First-principles data

a-GaZnO (Ga:Zn = 1:5), O atom (bonded to 1 Ga and 3 Zn; 3.22 Å from the defect) at interstitial H (charge -1; as a hydroxyl; nearest metals Zn at 2.3 Å, Zn at 2.5 Å, Zn at 2.8 Å, Zn at 3.0 Å and Zn at 3.4 Å) by r²SCAN (remark: such values missed their lab check; a learned potential made the glass; metals trap two of the electrons, and in HSE06 such forms are almost never as stable as charge +1; includes a lasting rearrangement of the glass) → electric quadrupole coupling constant C_Q of the O-17 nucleus 1.31 MHz, quadrupole asymmetry parameter η 0.43
a-InGaZnO (In:Ga:Zn = 1:4:1), O atom (bonded to 3 Ga at 1.82 to 1.97 Å), quenched sample no. 6, free of defects by r²SCAN (remark: such values missed their lab check; a learned potential made the glass) → electric quadrupole coupling constant C_Q of the O-17 nucleus 5.43 MHz, quadrupole asymmetry parameter η 0.33
a-InGaO (In:Ga = 1:5), O atom (neighbours Ga at 1.82 Å (which has 4 O), Ga at 1.89 Å (5 O), Ga at 1.89 Å (4 O); 3.89 Å from the defect) at interstitial H (charge -1; as H on metal; nearest metals Ga at 1.6 Å, Ga at 2.3 Å, Ga at 2.4 Å, Ga at 2.9 Å and In at 3.2 Å) by HSE06 on r2SCAN geometries (remark: such values missed their lab check; a learned potential made the glass; usually not the lowest form at this charge) → electric quadrupole coupling constant C_Q of the O-17 nucleus 5.94 MHz, quadrupole asymmetry parameter η 0.40
a-GaZnO (Ga:Zn = 5:1), O atom (bonded to 2 Ga and 1 Zn; 2.86 Å from the defect) at an O vacancy with one H 2.9 Å away (charge -1; as H on metal; the missing O was bonded to 3 Ga; the metals nearest to the vacant site are Ga at 1.6 Å, Ga at 1.6 Å, Ga at 2.1 Å, Ga at 3.4 Å and Ga at 3.4 Å) by HSE06 on r2SCAN geometries (remark: such values missed their lab check; a learned potential made the glass; metals trap two of the electrons) → electric quadrupole coupling constant C_Q of the O-17 nucleus 5.79 MHz
a-InGaZnO (In:Ga:Zn = 1:1:2), O atom (bonded to 1 In and 2 Zn; 3.54 Å from the defect) at interstitial H (charge -1; as a hydroxyl; nearest metals Ga at 2.3 Å, Zn at 2.5 Å, Ga at 2.5 Å, Ga at 2.8 Å and Zn at 3.0 Å) by HSE06 on r2SCAN geometries (remark: such values missed their lab check; a learned potential made the glass; metals trap two of the electrons, and in HSE06 such forms are almost never as stable as charge +1; includes a lasting rearrangement of the glass) → electric quadrupole coupling constant C_Q of the O-17 nucleus 4.37 MHz
a-InGaO (In:Ga = 3:1), O atom (bonded to 2 In and 1 Ga; 3.70 Å from the defect) at interstitial H (charge -1; as a hydroxyl; nearest metals Ga at 2.3 Å, In at 2.7 Å, In at 2.8 Å, In at 2.9 Å and In at 3.1 Å) by HSE06 on r2SCAN geometries (remark: such values missed their lab check; a learned potential made the glass; metals trap two of the electrons, and in HSE06 such forms are almost never as stable as charge +1; includes a lasting rearrangement of the glass) → electric quadrupole coupling constant C_Q of the O-17 nucleus 5.78 MHz
amorphous In-Ga oxide (In:Ga = 1:2), O atom (bonded to 1 In and 2 Ga; 2.42 Å from the defect) at interstitial H (charge +1; as a hydroxyl; nearest metals Ga at 2.5 Å, In at 2.6 Å, Ga at 2.7 Å, Ga at 2.8 Å and In at 3.2 Å) by r²SCAN (remark: such values missed their lab check; a learned potential made the glass) → electric quadrupole coupling constant C_Q of the O-17 nucleus 4.67 MHz, quadrupole asymmetry parameter η 0.11
a-InGaZnO (In:Ga:Zn = 2:1:3), O atom (bonded to 1 In, 1 Ga and 1 Zn at 1.84 to 2.09 Å), quenched sample no. 6, free of defects by r²SCAN (remark: such values missed their lab check; a learned potential made the glass) → electric quadrupole coupling constant C_Q of the O-17 nucleus 4.31 MHz, quadrupole asymmetry parameter η 0.08
a-InGaZnO (In:Ga:Zn = 1:3:2), O atom (bonded to 2 Ga and 2 Zn at 1.87 to 2.26 Å), quenched sample no. 6, free of defects by r²SCAN (remark: such values missed their lab check; a learned potential made the glass) → electric quadrupole coupling constant C_Q of the O-17 nucleus 3.04 MHz, quadrupole asymmetry parameter η 0.59
a-InGaZnO (In:Ga:Zn = 3:2:1), O atom (bonded to 1 In and 2 Ga; 2.90 Å from the defect) at an O vacancy (charge +2; the missing O was bonded to 1 In and 2 Ga; nearest metals Ga at 1.7 Å, In at 2.3 Å, Ga at 2.9 Å, Ga at 3.0 Å and In at 3.5 Å) by r²SCAN (remark: such values missed their lab check; a learned potential made the glass) → electric quadrupole coupling constant C_Q of the O-17 nucleus 5.10 MHz, quadrupole asymmetry parameter η 0.12
a-InGaZnO (In:Ga:Zn = 1:3:6), O atom (bonded to 2 Ga and 2 Zn; 3.47 Å from the defect) at an O vacancy holding one H (charge +1; as H on metal; the missing O was bonded to 1 Ga and 3 Zn; nearest metals Zn at 1.8 Å, Zn at 1.8 Å, Zn at 2.7 Å, Zn at 2.9 Å and Ga at 2.9 Å) by r²SCAN (remark: such values missed their lab check; a learned potential made the glass; includes a lasting rearrangement of the glass) → electric quadrupole coupling constant C_Q of the O-17 nucleus 1.17 MHz, quadrupole asymmetry parameter η 0.88
a-InGaZnO (In:Ga:Zn = 5:1:3), O atom (of a hydroxyl; neighbours Zn at 2.02 Å (which has 5 O), In at 2.17 Å (5 O), In at 2.54 Å (6 O); H at 1.007 Å; 1.01 Å from the defect) at interstitial H (charge -1; as a hydroxyl; nearest metals Zn at 2.3 Å, In at 2.6 Å, Ga at 2.8 Å, In at 2.9 Å and Zn at 3.0 Å) by LAK on r2SCAN geometries (remark: such values missed their lab check; a learned potential made the glass; it may ionize in a larger cell; metals trap two of the electrons, and in HSE06 such forms are almost never as stable as charge +1) → electric quadrupole coupling constant C_Q of the O-17 nucleus -4.18 MHz, quadrupole asymmetry parameter η 0.35
InGaZnO4 in the amorphous phase, O atom (bonded to 1 Ga and 3 Zn; 2.88 Å from the defect) at interstitial H (charge +1; as a hydroxyl; nearest metals Zn at 2.6 Å, In at 2.6 Å, Ga at 2.6 Å, In at 2.7 Å and Zn at 2.8 Å) by r²SCAN (remark: such values missed their lab check; a learned potential made the glass; includes a lasting rearrangement of the glass) → electric quadrupole coupling constant C_Q of the O-17 nucleus -2.51 MHz, quadrupole asymmetry parameter η 0.39
amorphous In-Ga-Zn oxide (In:Ga:Zn = 3:1:1), O atom (bonded to 3 In and 1 Ga; 3.80 Å from the defect) at interstitial H (charge -1; as H on metal; nearest metals Zn at 1.6 Å, In at 2.0 Å, In at 2.7 Å, Ga at 3.1 Å and In at 3.4 Å) by HSE06 on r2SCAN geometries (remark: such values missed their lab check; a learned potential made the glass; usually not the lowest form at this charge) → electric quadrupole coupling constant C_Q of the O-17 nucleus 2.30 MHz
In2O3 in the amorphous phase, O atom (bonded to 4 In; 2.44 Å from the defect) at interstitial H (charge -1; as a hydroxyl; nearest metals In at 2.6 Å, In at 2.7 Å, In at 2.7 Å, In at 2.9 Å and In at 2.9 Å) by HSE06 on r2SCAN geometries (remark: such values missed their lab check; a learned potential made the glass; metals trap two of the electrons, and in HSE06 such forms are almost never as stable as charge +1; includes a lasting rearrangement of the glass) → electric quadrupole coupling constant C_Q of the O-17 nucleus 4.83 MHz
amorphous In-Ga oxide (In:Ga = 1:1), O atom (bonded to 1 In and 2 Ga; 2.65 Å from the defect) at interstitial H (charge +1; as a hydroxyl; nearest metals In at 2.5 Å, Ga at 2.5 Å, Ga at 2.7 Å, Ga at 3.1 Å and Ga at 3.1 Å) by r²SCAN (remark: such values missed their lab check; a learned potential made the glass; includes a lasting rearrangement of the glass) → electric quadrupole coupling constant C_Q of the O-17 nucleus 4.87 MHz, quadrupole asymmetry parameter η 0.33
a-InGaZnO (In:Ga:Zn = 1:2:1), O atom (bonded to 3 Ga; 3.48 Å from the defect) at an O vacancy (charge +2; the missing O was bonded to 1 In, 1 Ga and 1 Zn; nearest metals Ga at 1.9 Å, Zn at 2.1 Å, In at 3.0 Å, In at 3.1 Å and In at 3.4 Å) by HSE06 on r2SCAN geometries (remark: such values missed their lab check; a learned potential made the glass; the structure isn't a minimum in HSE06; includes a lasting rearrangement of the glass) → electric quadrupole coupling constant C_Q of the O-17 nucleus 4.78 MHz
a-InGaZnO (In:Ga:Zn = 2:3:1), O atom (bonded to 4 In; 2.50 Å from the defect) at an O vacancy with one H 6.0 Å away (charge -1; as H on metal; the missing O was bonded to 1 In and 2 Ga; the metals nearest to the vacant site are In at 2.0 Å, Zn at 2.3 Å, Ga at 2.5 Å, Ga at 3.0 Å and In at 3.1 Å) by LAK on r2SCAN geometries (remark: such values missed their lab check; a learned potential made the glass; it may ionize in a larger cell; metals trap two of the electrons, and in HSE06 such forms are almost never as stable as charge +1) → electric quadrupole coupling constant C_Q of the O-17 nucleus 2.17 MHz
a-InGaZnO (In:Ga:Zn = 5:1:6), O atom (bonded to 1 In and 3 Zn; 3.14 Å from the defect) (the higher in coupling of 2 such) at an O vacancy (charge 0; the missing O was bonded to 1 In, 1 Ga and 2 Zn; nearest metals Ga at 1.4 Å, Zn at 1.6 Å, Zn at 1.7 Å, In at 2.7 Å and Zn at 3.3 Å) by HSE06 on r2SCAN geometries (remark: such values missed their lab check; a learned potential made the glass; the sign means little, as η is near 1) → electric quadrupole coupling constant C_Q of the O-17 nucleus 1.34 MHz
amorphous In-Ga-Zn oxide (In:Ga:Zn = 10:1:1), O atom (bonded to 2 In and 1 Ga; 2.96 Å from the defect) at an O vacancy holding two H (charge 0; as two H on metals; the missing O was bonded to 2 In and 1 Ga; nearest metals In at 1.8 Å, In at 2.1 Å, Ga at 2.9 Å, In at 3.2 Å and In at 3.5 Å) by LAK on r2SCAN geometries (remark: such values missed their lab check; a learned potential made the glass) → electric quadrupole coupling constant C_Q of the O-17 nucleus 4.90 MHz
amorphous Ga2O3, O atom (bonded to 3 Ga; 3.79 Å from the defect) at interstitial H (charge +1; as a hydroxyl; nearest metals Ga at 2.4 Å, Ga at 2.5 Å, Ga at 2.8 Å, Ga at 3.0 Å and Ga at 3.1 Å) by LAK on r2SCAN geometries (remark: such values missed their lab check; a learned potential made the glass; includes a lasting rearrangement of the glass; the sign means little, as η is near 1) → electric quadrupole coupling constant C_Q of the O-17 nucleus -4.44 MHz
a-GaZnO (Ga:Zn = 2:1), O atom (bonded to 2 Ga and 1 Zn; 1.62 Å from the defect) at interstitial H (charge +1; as a hydroxyl; nearest metals Ga at 2.4 Å, Zn at 2.5 Å, Zn at 2.6 Å, Ga at 2.7 Å and Ga at 3.0 Å) by LAK on r2SCAN geometries (remark: such values missed their lab check; a learned potential made the glass; includes a lasting rearrangement of the glass) → electric quadrupole coupling constant C_Q of the O-17 nucleus 3.55 MHz
a-GaZnO (Ga:Zn = 1:1), O atom (bonded to 1 Ga and 3 Zn; 2.99 Å from the defect) at interstitial H (charge -1; as H on metal; nearest metals Zn at 1.6 Å, Zn at 1.8 Å, Ga at 2.9 Å, Zn at 3.2 Å and Zn at 3.3 Å) by LAK on r2SCAN geometries (remark: such values missed their lab check; a learned potential made the glass; usually not the lowest form at this charge) → electric quadrupole coupling constant C_Q of the O-17 nucleus 1.53 MHz
amorphous In-Zn oxide (In:Zn = 2:1), O atom (bonded to 2 In and 2 Zn; 2.68 Å from the defect) at interstitial H (charge +1; as a hydroxyl; nearest metals Zn at 2.4 Å, In at 2.5 Å, In at 2.6 Å, In at 2.7 Å and Zn at 2.8 Å) by HSE06 on r2SCAN geometries (remark: such values missed their lab check; a learned potential made the glass) → electric quadrupole coupling constant C_Q of the O-17 nucleus -1.66 MHz